First-principles data

r2SCAN gives Ag3AsS4 (P-43n, No. 218) an enthalpy of formation of -0.12 eV per atom.